Simulation summary

formula	symmetry	case	method	remark	result
Li3SbNi2O6	C2/c	+1.5% biaxial strain in the (100) plane	PBE	-	maximum first-shell bond length around lithium 2.281 Å; out-of-plane strain normal to (100) -0.828 %
MoH	P42/mmc, tetragonal	-	optB86b-vdW	-	N(E) within ~0.2 eV of E_F 0.570 states/eV per atom; average band velocity magnitude at E_F 4.863 10⁵ m/s
W2SSe3	Pmn21, orthorhombic	+1.8% shear strain between [100] and [010]	r2SCAN+D3(BJ)	-	average distance from each atom to its closest neighbor 2.487 Å; minimum distance from S to its nearest neighbors 2.410 Å; maximum first-shell bond length around sulfur 2.415 Å
Cs2AuAsCl6	Fm-3m, cubic	-	PBEsol	-	a-axis length 10.29 Å; density 4.571 g/cc; average distance from each atom to its closest neighbor 2.746 Å
FeYAsS	P4/nmm, tetragonal	spins alternating (100) planes	PBE	-	volume per atom 19.3 A^3/atom
Li2PbO2	C2/c, monoclinic	-	SevenNet-l3i5 (machine-learned potential)	doubtful: it relaxed to a cell whose proportions differ from the given one's by over 8%	G_VRH 10.56 GPa; Young's modulus (Voigt–Reuss–Hill average) 28.77 GPa; Poisson's ratio (Voigt–Reuss–Hill average) 0.362; aggregate compressional wave velocity V_P 2.944 km/s; aggregate shear-wave velocity V_S 1.370 km/s; θ_D^el 186.5 K
RuCo3Si4	R3, rhombohedral	-0.5% uniaxial strain along [1-100]	PBEsol	-	volume per atom 11.2 A^3/atom
Mg5S2SeTe2	I-4m2, tetragonal	-	PBE	-	volume per atom 27.9 A^3/atom